Formula  Space group  System  Method  Result
triclinic AgZnAlTe₃  P1  -  HSE  unit-cell edge length a 4.357 Å; lattice parameter b 6.331 Å; unit-cell parameter c 7.624 Å; calculated density 5.331 g/cm³; average nearest-neighbor distance 2.644 Å; mean bond length at the Al site for 4-fold coordination 2.643 Å
orthorhombic Ir₆Zn₃ZrAl₂  Immm  -  r²SCAN  formation energy -0.69 eV/atom
orthorhombic Cu₂CdHfSe₂Te₂  Fmm2  -  GGA-PBEsol  modulus of rigidity (Hill average) 7.98 GPa; Young's modulus (Voigt–Reuss–Hill average) 22.91 GPa; νH 0.435; polycrystalline longitudinal sound velocity 3.247 km/s; aggregate shear-wave velocity VS 1.101 km/s
tetragonal AgCuPS₄  I4̄  -3% biaxial strain in the (001) plane  r2SCAN+rVV10  calculated band gap Eg 0.00 eV